DFT results

- monoclinic CsC2N5(001) surface (No. 15), thickness t = 12.0 Å: DFT (PBEsol) specific surface energy 0.05 J m⁻²
- orthorhombic LaPTe(010) surface (No. 62), thickness t = 4.0 Å: HSEsol (remark: doubtful: it includes the strain energy of another functional's geometry) specific surface energy 0.65 J m⁻²